Calculated properties

PBE0-D3(BJ) predicts that the gas-phase reaction MoO2I2 → MoOI2 + O has an initial-state Mo-O bond length for the ligand that is lost of 1.662 angstrom, a cumulative Wiberg-Mayer bond order of the leaving ligand to the remaining fragment of 1.87, a relaxed force constant of the cleaved bond, before cleavage of 859 N/m, a Bader fragment charge of the leaving ligand before dissociation of -0.76 e and a vertical bond dissociation energy, electronic energy only of 608 kJ mol⁻¹. PBE0-D3(BJ) gives the gas-phase reaction MoCl4(OiPr) → MoCl4 + OiPr an initial-state Mo-O bond length for the ligand that is lost of 1.767 angstrom, a cumulative Wiberg-Mayer bond order of the leaving ligand to the remaining fragment of 1.23, a relaxed force constant of the cleaved bond, before cleavage of 472 N/m, a Bader fragment charge of the leaving ligand before dissociation of -0.29 e and a vertical bond dissociation energy, electronic energy only of 401 kJ mol⁻¹.